Computed values

formula; symmetry; system; functional; remark; result
Ga1 Mg2 N4 P1; No. 31; Mg-site Li (LiMg); DD-RSH-CAM; further charges may be stable; "trap level Et − Ev (0/-) 1.36 eV; trap depth Ec − Et (0/-) 3.55 eV"
β-gallium(III) oxide; No. 12; Al–S defect pair (AlGa–SO); PBE0; "Al_Ga–S_O(+6) can rearrange into a lower defect; Al_Ga–S_O(+6) may not be converged; the host may rearrange around Al_Ga–S_O(+4); the host may rearrange around Al_Ga–S_O(+6)"; trap level Et − Ev (6+/4+) 0.89 eV
Ca4 Sn2 Zn1; No. 166; (101̄1) surface plane, terminated by Ca over Sn, Ca and Zn; DFT (r2SCAN); -; perpendicular relaxation of the outermost calcium atoms away from the slab's central plane -0.06 Å
alpha-strontium cyanamide; No. 62; Sr-site La (LaSr), at the chemical potential limit most favorable to the defect; r²SCAN with HSE06 band edges; -; "formation energy at the VBM for charge state +1 -2.77 eV; formation energy at the VBM for charge state -1 5.35 eV"